DFT results

## gaseous HfI3, name: hafnium triiodide
CCSD(T)//ωB97X-D3(BJ) results
remark: not checked against measurements
ionisation energy (vertical): 7.31 eV
adiabatic ionisation energy: 7.27 eV

## D0a AlCu3, a < b setting
r²SCAN results
remark: not checked against measurements
product of bulk resistivity and electron mean free path for current along a, with constant mean free path: 6.81 ×10⁻¹⁶ Ω m²
ρ₀λ product along b (constant mean free path approximation): 8.54 ×10⁻¹⁶ Ω m²
product of bulk resistivity and electron mean free path for current along c, with constant mean free path: 7.94 ×10⁻¹⁶ Ω m²
ρλ averaged over directions at constant λ: 7.69 ×10⁻¹⁶ Ω m²

## two-atom system of uncharged Li and Cs in free space, lowest-energy state found, classical scattering from the repulsive branch, as a function of c.m. collision energy
scalar-relativistic LDA results
remark: not checked against measurements
σ_m at 100 eV: 2.53 Å²
σ_m at 300 eV: 1.27 Å²
σ_m at 1000 eV: 0.526 Å²
σ_m at 3000 eV: 0.208 Å²

## gaseous Ru(acac)(cod), name: (acetylacetonato)(1,5-cyclooctadiene)ruthenium
ωB97M-V//ωB97X-D3(BJ) results
energy of the relaxed cation relative to the cation at the neutral geometry: -0.32 eV
anion relaxation energy (E_relaxed − E_neutral geometry): -0.06 eV

## Ga-Zn-O in the amorphous phase (Ga:Zn at. ratio 5:1), Ga atom (with a share of the trapped electrons; neighbours O at 1.91, 1.96 and 1.99 Å; nearest metal Ga at 2.80 Å; 1.75 Å from the defect) at an O vacancy (charge 0; the missing O was bonded to 2 Ga and 2 Zn; nearest metals Ga at 1.5 Å, Ga at 1.7 Å, Zn at 2.5 Å, Zn at 2.6 Å and Ga at 3.3 Å)
HSE06 on r2SCAN geometries results
remark: such values missed their lab check; a learned potential made the glass
⁷¹Ga C_Q: -26.0 MHz
EFG asymmetry parameter η: 0.57

## the reaction SiH3SiH2* → SiH3* + SiH2* on Si-terminated C54-TiSi2(111)
r2SCAN+rVV10//rev-vdW-DF2 results
remark: the same calculation in rev-vdW-DF2 missed its lab check
activation barrier relative to the adsorbed reactant: 0.24 eV

## dissociative ionization of gaseous InFI2 into InI2 + F⁺ + 2 e⁻ by electron impact
ωB97M-V//ωB97X-D3(BJ) results
remark: not checked against measurements
E_th (thermochemical, 0 K): 21.90 eV

## Si0.5Ge0.5(100)-(2×1), with one Cl on each dimer atom, etch step (*Si)GeCl3 + Cl2(g) → *SiCl + GeCl4(g) (Cl2 breaking the last Ge-Si back bond; once the site has reacted with 2 Cl2), at a site where one Ge atom starts bonded to Cl at 2.17, Cl at 2.17, Cl at 2.17, Si at 2.52 Å, 1.22 nm² cell
r2SCAN+rVV10 results
remark: includes the strain of a crowded layer; one random arrangement of the alloy
zero-point correction to ΔE_r, non-interacting reactants to non-interacting products: 0.02 eV

## Ga-Zn-O in the amorphous phase (Ga:Zn at. ratio 1:5), O atom (bonded to 1 Ga and 2 Zn; 3.29 Å from the defect) at an O vacancy holding two H (charge +2; as one H on metal and a hydroxyl; the missing O was bonded to 4 Zn; nearest metals Zn at 2.1 Å, Zn at 2.2 Å, Zn at 2.3 Å, Zn at 2.8 Å and Zn at 3.7 Å)
LAK on r2SCAN geometries results
remark: such values missed their lab check; a learned potential made the glass
C_Q(¹⁷O): 5.49 MHz

## bare Co(0001) surface, Cl atom (bonded to 3 Co of the surface) of reacted MoCl5 (split into Cl4Mo (on Co) and Cl (on Co)), coverage = 1.19/nm2
r2SCAN ΔSCF on r2SCAN+rVV10 geometries results
remark: not checked against measurements; other products may be lower
ΔBE(Cl 2p3/2) vs. Cl bonded to H in HCl(g) (adsorbate-free surface work function Φ added): -3.88 eV
Cl 2p3/2 BE shift, initial-state part (adsorbate-free surface WF added, reference: Cl bonded to H in gas-phase HCl): 0.50 eV
final-state contribution to the Cl 2p3/2 core-level shift relative to Cl bonded to H in gas-phase HCl, with the work function of the adsorbate-free surface added: -4.38 eV

## gas-phase reaction Co(MeCp)(C4H6) → Co(MeCp) + butadiene, C4H6: butadiene
PBE0-D3(BJ) results
shortest Co-C bond length to the leaving ligand in the reactant: 1.958 Å
longest Co-C contact to the leaving ligand before dissociation, in the reactant: 2.003 Å
total Wiberg-Mayer bond order to the leaving ligand: 1.83
atoms-in-molecules (AIM) charge on the leaving ligand in the reactant: -0.39 e
electronic dissociation energy to unrelaxed fragments: 434 kJ mol⁻¹

## loss of S⁺ from gas-phase MoSF3⁺ leaving neutral MoF3
ωB97M-V//ωB97X-D3(BJ) results
remark: not checked against measurements
0 K dissociation energy: 5.35 eV

## the gas-phase ion-pair formation e⁻ + CFBrI2 → CFI2⁺ + Br⁻ + e⁻
r2SCAN-D4//ωB97X-D3(BJ) results
remark: not checked against measurements
E_th (thermochemical, 0 K): 6.66 eV

## amorphous Ta2O5 with 4.7 OH per nm², reaction Hf(NO3)4 → Hf(NO3)3* + NO3* (with one of the surface's OH pulled off it and onto the Hf), 1.27 nm² cell, gas at 10 Pa
transition-state theory on rev-vdW-DF2//r2SCAN+rVV10 results
remark: this method missed its lab check on sticking probabilities; one patch of a glass that a learned potential made; the product can fall back, so it assumes a further step that takes 1 s; the slab has a lower form; with estimated vibrations
log10 of the net turnover frequency in s⁻¹ at 150 °C, neglecting competing reactions: -5.4
log10 of the net turnover frequency in s⁻¹ at 250 °C, neglecting competing reactions: -4.3
log10 of the net turnover frequency in s⁻¹ at 350 °C, neglecting competing reactions: -4.5
log10 of the net turnover frequency in s⁻¹ at 450 °C, neglecting competing reactions: -6.1

## CaAl4 in I4/mmm, #139, anti-site disordering, long-range order parameter S = 0.00, with 1 fully ordered and 0 fully disordered
GGA-PBEsol results
remark: the lattice partly rebuilt itself on relaxing; a cell changed shape, which a film might not allow
minimum interatomic distance r_min for Ca-Ca pairs: 3.21 Å
shortest Ca–Al distance: 2.89 Å
minimum interatomic distance r_min for Al-Al pairs: 2.54 Å

## the gas-phase dissociative ionization e⁻ + TeH(iPr) → TeH⁺ + iPr + 2 e⁻
ωB97M-V//ωB97X-D3(BJ) results
remark: not checked against measurements
E_th (thermochemical, 0 K): 11.07 eV